DFT results

Calculations on a sheet of TeI (-1.5% biaxial strain in its plane) with HSE06@PBE yield an ionization energy of 5.77 eV.
With DFT (PBE), we obtain for an atomically thin sheet of Cd2AsI (remark: doubtful) an ionization energy of 4.21 eV.
With PBEsol+D3, we obtain for an atomically thin sheet of antimony trisulfide (biaxially strained in plane by -0.5%) an ionization energy of 5.89 eV.
With PBE0@PBE, we obtain for an atomically thin sheet of Ga3Te2Se (biaxially strained in plane by +3%) (remark: doubtful) an ionization energy of 6.04 eV.
Calculations on an atomically thin sheet of Ga2TeSe (uniaxially strained by +4.5% along a shortest lattice vector) with HSE06 hybrid DFT (remark: doubtful) yield an ionization energy of 6.11 eV.
Calculations on a sheet of MnBi2Se2Te2 with r2SCAN meta-GGA yield an ionization energy of 5.54 eV.
Calculations on an atomically thin sheet of Mo2S3Se (biaxially strained in plane by -1.2%) with MS2 (remark: doubtful) yield an ionization energy of 6.12 eV.
With DFT (PBE), we obtain for a sheet of MoSeTe (+2.4% uniaxial strain in its plane, at right angles to a shortest lattice vector) an ionization energy of 5.06 eV.
With RPBE, we obtain for an atomically thin sheet of tin monoxide (uniaxial ΔL/L0 = +2.4% along the in-plane direction orthogonal to a shortest lattice vector) an ionization energy of 5.16 eV.
Calculations on an atomically thin sheet of ZrSeTe with PW91 (remark: doubtful) yield an ionization energy of 5.72 eV.
With HSE06 hybrid DFT, we obtain for an atomically thin sheet of molybdenum disulfide (uniaxially strained by +2% along a shortest lattice vector) an ionization energy of 6.34 eV.
Calculations on a sheet of GeSe (-1.5% biaxial strain in its plane) with HSE06@PBE yield an ionization energy of 4.07 eV.
Calculations on an atomically thin sheet of copper(I) bromide with DFT (PBE) yield an ionization energy of 5.25 eV.
With revPBE, we obtain for an atomically thin sheet of tungsten ditelluride an ionization energy of 4.59 eV.
Calculations on an atomically thin sheet of In2Sb4Te9 with r2SCAN meta-GGA yield an ionization energy of 5.09 eV.
With r2SCAN meta-GGA, we obtain for a sheet of MgMnBr4 an ionization energy of 6.64 eV.
With DFT (PBE), we obtain for an atomically thin sheet of W2Se3S (biaxially strained in plane by -2%) an ionization energy of 5.13 eV.
Calculations on an atomically thin sheet of antimony telluride with HSE06@PBE yield an ionization energy of 5.22 eV.
Calculations on a sheet of P with DFT (PBEsol) yield an ionization energy of 6.18 eV.
With DFT (PBEsol), we obtain for an atomically thin sheet of CdGeBr6 an ionization energy of 6.92 eV.
With DFT (PBEsol), we obtain for an atomically thin sheet of ZrHfO3Te (uniaxially strained by +1% along a shortest lattice vector) (remark: doubtful) an ionization energy of 5.17 eV.
With rSCAN, we obtain for an atomically thin sheet of zinc chloride an ionization energy of 8.24 eV.
Calculations on an atomically thin sheet of WTeO with DFT (PBE) yield an ionization energy of 3.88 eV.
With DFT (PBEsol), we obtain for an atomically thin sheet of Sn2ZrS6 (biaxially strained in plane by -1%) an ionization energy of 6.59 eV.